r²SCAN with the gap of HSE06, with independent particles predicts that Mg2ZnO3 (space group P-3m1) has a thin-film extinction coefficient (k) at λ = 633 nm of 0.00 and a film refractive index at 633 nm of 1.81.
r²SCAN with the gap of HSE06, with independent particles gives MgZrN2 (space group I41/amd) a thin-film extinction coefficient (k) at λ = 633 nm of 0.00 and a film refractive index at 633 nm of 2.89.
r²SCAN with the gap of HSE06, with independent particles gives LiInSiO4 (space group Pnma) a thin-film extinction coefficient (k) at λ = 633 nm of 0.00 and a film refractive index at 633 nm of 1.74.
r²SCAN+rVV10 with the gap of HSE06, with independent particles predicts that Mg4TeSe2S (space group P-4m2) has a thin-film extinction coefficient (k) at λ = 633 nm of 0.00 and a film refractive index at 633 nm of 2.21.
r²SCAN+rVV10 with the gap of HSE06, with independent particles gives Mg2Ge3O8 (space group P4_332) a thin-film extinction coefficient (k) at λ = 633 nm of 0.00 and a film refractive index at 633 nm of 1.78.
r²SCAN with the gap of HSE06, with independent particles predicts that Cu2Nb4O11 (space group Cc) has a thin-film extinction coefficient (k) at λ = 633 nm of 0.00 and a film refractive index at 633 nm of 2.64.
r²SCAN with the gap of HSE06, with independent particles gives dolomite-type BaTi(BO3)2 (space group R-3) a thin-film extinction coefficient (k) at λ = 633 nm of 0.00 and a film refractive index at 633 nm of 1.91.
r²SCAN with the gap of HSE06, with independent particles gives wolframite InTaO4 (space group P2/c) a thin-film extinction coefficient (k) at λ = 633 nm of 0.00 and a film refractive index at 633 nm of 2.09.